Calculated properties

Calculations on CdZnGa4O8 (space group F-43m, No. 216) (pressure: 5 GPa) with GGA-PBEsol yield a static dielectric constant of 10.9.

Calculations on AgPO2 (space group P4mm, No. 99) (pressure: 1.5 GPa) with r²SCAN yield a calculated smallest direct gap of 1.668 eV.